surface reaction NH3* + I* → NH2* + HI* on the Al-terminated Al3Ti(110) surface | harmonic transition-state theory on rev-vdW-DF2 (remark: this method missed its lab check on barriers) | log10 k_b (s⁻¹ per site, unit coverages) at 300 °C 9.1
CHCC* → CH* + C2* on Si-terminated NbSi2(10-12) | harmonic transition-state theory on optB88-vdW//rev-vdW-DF2 (remark: the same calculation in rev-vdW-DF2 missed its lab check on barriers) | log10 k_b (s⁻¹ per site, unit coverages) at 300 °C 4.7
dissociation of adsorbed C2H6 into 2 adsorbed CH3 on the Al/Co-terminated CoAl(110) surface | harmonic transition-state theory on RPBE//rev-vdW-DF2 (remark: only an estimate, as no saddle converged) | log10 k_b (s⁻¹ per site, unit coverages) at 300 °C -8.1 | log10 of the probability of reaction per surface impingement from the gas at 300 °C -27.5
dissociation of W((CH3)3CN)2* into W((CH3)3CN)* and (CH3)3CN* on W(110) | harmonic transition-state theory on RPBE//rev-vdW-DF2 (remark: a bond is so stretched that an adsorbate may be little more than its pieces; a ligand is bound by another atom than usual; no saddle, and the path may rise further) | log10 k_b (s⁻¹ per site, unit coverages) at 300 °C 1.5
SiHOC(CH3)(CHC(CH3)(O))(ads) → SiOC(CH3)(CHC(CH3)(O))(ads) + H(ads) on Rh(211) | harmonic transition-state theory on RPBE//rev-vdW-DF2 | log10 k_b (s⁻¹ per site, unit coverages) at 300 °C 3.5
the reaction SiH4* → SiH3* + H* on Mo(321) | harmonic transition-state theory on optB88-vdW//rev-vdW-DF2 (remark: the same calculation in rev-vdW-DF2 missed its lab check on barriers; the path may rise further; it probably has a faster way to split; only an estimate, as no saddle converged; a reactant or product has no intact minimum) | log10 k_b (s⁻¹ per site, unit coverages) at 300 °C 3.4
reaction Ru(CH3C(O)CHC(CH2)O)(acac)(CO)2* → Ru(acac)(CO)2* + CH3C(O)CHC(CH2)O* on Ru(0001) precovered with 15.7 Si per nm², 1.59 nm² cell, acac: acetylacetonate | harmonic transition-state theory on RPBE//rev-vdW-DF2 (remark: the search may have missed a lower arrangement of the layer; the barrier may be far too high, as the top wasn't joined to the reactant; no saddle, as the path falls straight to the products; further bonds break past the saddle) | log10 k_b (s⁻¹ per site, unit coverages) at 300 °C -17.2
Mo(C6H6)(NH3)* dissociation to Mo(C6H6)(NH2)* and H* on the Mo/N termination of β-Mo2N(001) | harmonic transition-state theory on RPBE//rev-vdW-DF2 | log10 k_b (s⁻¹ per site, unit coverages) at 300 °C -5.2
fragmentation of adsorbed SiI4 into adsorbed SiI3 and one iodine adatom on the Si-terminated (112) face of tetragonal MoSi2 with silicon predeposited at an areal density of 7.3 atoms/nm², surface cell area 1.24 nm² | harmonic transition-state theory on r2SCAN+rVV10//rev-vdW-DF2 (remark: the same calculation in rev-vdW-DF2 missed its lab check on clean surfaces' barriers; the surface itself rearranges; the layer rearranges into a lower form than its reference; the search may have missed a lower arrangement of the layer) | log10 k_b (s⁻¹ per site, unit coverages) at 300 °C -5.8
the reaction SiH3Cl* → SiH2Cl* + H* on Si-terminated C54-TiSi2(111) precovered with 10.3 Cl per nm², 1.36 nm² cell | harmonic transition-state theory on optB88-vdW//rev-vdW-DF2 (remark: the same calculation in rev-vdW-DF2 missed its lab check on clean surfaces' barriers; the surface itself rearranges; the layer rearranges into a lower form than its reference; an adsorbed state may be short-lived; the layer has a lower arrangement that the search missed; counts from the reactant's rearranged layer; the top may be too high, as its layer is in a higher form than the reactant's; may include a further rebuilding of the surface) | log10 k_b (s⁻¹ per site, unit coverages) at 300 °C -0.6
reaction Ni(acac)* → Ni* + acac* on Al/Ni-terminated NiAl(110) precovered with 6.4 O per nm², 0.94 nm² cell, acac: acetylacetonate | harmonic transition-state theory on rev-vdW-DF2 (remark: this method missed its lab check on clean surfaces' barriers; the saddle has no imaginary mode on a rigid slab; the search may have missed a lower arrangement of the layer) | log10 k_b (s⁻¹ per site, unit coverages) at 300 °C 9.4
decomposition step of surface-bound cyclic CH2CH2CH2CH2CH2 to cyclic CH2CH2CH2CH2CH plus adsorbed H on Co/Si-terminated CoSi(100) | harmonic transition-state theory on RPBE//rev-vdW-DF2 | log10 k_b (s⁻¹ per site, unit coverages) at 300 °C 9.8 | log10 of the probability of reaction per surface impingement from the gas at 300 °C -12.7
the reaction HCN* → CH* + N* on Si-terminated TaSi2(10-12) | harmonic transition-state theory on r2SCAN+rVV10//rev-vdW-DF2 (remark: the same calculation in rev-vdW-DF2 missed its lab check on barriers; the surface itself rearranges) | log10 k_b (s⁻¹ per site, unit coverages) at 300 °C -4.1
SiH3OC(CH3)(CHC(CH3)(O))* → acac* + SiH3* on the Si-terminated IrSi(011) surface (b < a < c), acac: acetylacetonate | harmonic transition-state theory on RPBE//rev-vdW-DF2 (remark: the path may rise further; it probably has a faster way to split; only an estimate, as no saddle converged; further bonds break past the saddle) | log10 k_b (s⁻¹ per site, unit coverages) at 300 °C -3.2 | log10 of the probability of reaction per surface impingement from the gas at 300 °C -13.1
cyclo[CH(SiI3)CHCHCHCH]* ⟶ cyclo[CH(SiI2)CHCHCHCH]* + I* on CoSi2(111) with Si termination | harmonic transition-state theory on RPBE//rev-vdW-DF2 | log10 k_b (s⁻¹ per site, unit coverages) at 300 °C 1.9 | log10 of the probability of reaction per surface impingement from the gas at 300 °C -16.9
NiSi(111), Ni/Si-terminated: CN* → C* + N* | harmonic transition-state theory on r2SCAN+rVV10//rev-vdW-DF2 (remark: the same calculation in rev-vdW-DF2 missed its lab check on barriers; the surface itself rearranges) | log10 k_b (s⁻¹ per site, unit coverages) at 300 °C -2.1
decomposition of surface-bound SiH2F to surface-bound SiHF and hydrogen adatom on Ir(211) | harmonic transition-state theory on RPBE//rev-vdW-DF2 (remark: the saddle is mainly another motion than the bond's breaking) | log10 k_b (s⁻¹ per site, unit coverages) at 300 °C 0.5
decomposition of surface-bound HCN to surface-bound CN and hydrogen adatom on Cu(111) | harmonic transition-state theory on RPBE//rev-vdW-DF2 | log10 k_b (s⁻¹ per site, unit coverages) at 300 °C 2.0 | log10 of the probability of reaction per surface impingement from the gas at 300 °C -11.1